With HSE06, we obtain for KYSSe (R3m) a theoretical bandgap energy of 2.98 eV. Calculations on Ca4Se2BrCl3 (Cm) with HSE06 yield a theoretical bandgap energy of 4.37 eV. With HSE06, we obtain for Fr4Au4Se3S (Imm2) a theoretical bandgap energy of 2.48 eV. With GW (G0W0 from HSE06), we obtain for Na2CuAsS4 (I-42m) a theoretical bandgap energy of 2.49 eV. Calculations on the Ni-Au compound NiAu3 (P4/mmm) (-4.5% biaxial strain in the (001) plane, other dimensions held) with HSE06 yield a theoretical bandgap energy of 0.00 eV. Calculations on wurtzite BP (P63mc) (+1% uniaxial strain along [11-20]) with r2SCANh yield a theoretical bandgap energy of 1.71 eV. As measured, unstrained BP (F-43m) has a band gap of 2.0 eV (298 K). With PBEsol, we obtain for SnSi2Ge3 (I-4m2) (+2% uniaxial strain along [001]) a theoretical bandgap energy of 0.18 eV. Calculations on MgZn5O6 (C222) with HSE06 yield a theoretical bandgap energy of 2.83 eV.